DFT (r2SCAN) run on Hf5Si3 (space group P63/mcm) finished: net magnetic moment μ = 0.00 μ_B/atom
hybrid DFT (HSE06) run on KMn2AsS (space group No. 63) finished: theoretical minimum vertical gap between the valence and conduction bands = 2.21 eV
r2SCAN+U+rVV10 run on WI2Cl2 (space group No. 12) finished: highest magnetic moment on any atom = 1.28 μB, magnetization = 0.15 T, FM stabilisation energy against the most favourable competing order = 2 meV per magnetic atom
r2SCAN+U run on Tl3Mo2Cl9 (space group R3m) finished: density = 4.78 g/cm³
HSEsol run on CsLi2Bi (space group Pmmn) finished: ΔEf = -0.60 eV per atom
DFT-PBE run on Lu3Zn2F13 (space group No. 12) finished: net magnetic moment μ = 0.00 μ_B/atom
DFT (r2SCAN) run on HfBe (space group No. 221) finished: B0 = 126 GPa
DFT (r2SCAN) run on Li5InS4 (space group I222) finished: net magnetic moment μ = 0.00 μ_B/atom
r2SCAN+DMFT on the frontier bands at 600 K, paramagnetic run on AgBiF7 (space group No. 74), bands: r2scan, kelvin: 600 finished: theoretical electronic gap of the paramagnetic phase from dynamical mean-field theory applied to the frontier bands = 3.0 eV, persistent local magnetic moment along one axis in the paramagnetic state (frontier-band DMFT) = 1 μB
r2SCAN+U run on Cr3F7 (space group P-1) finished: density = 3.06 g/cm³, energy relative to competing phases = 60 meV atom⁻¹
DFT-PBE run on Ag2Te (space group No. 164) finished: density = 3.08 g/cm³, energy relative to competing phases = 109 meV atom⁻¹, cohesive energy (E_coh) = 2.44 eV per atom [observed: Ag2Te (P21/c): density 8.35 g/cm³, cohesive energy 2.82 eV per atom (heats of formation)]
r2SCAN+rVV10 run on CdNb2O6 (space group No. 12) finished: net magnetic moment μ = 0.00 μ_B/atom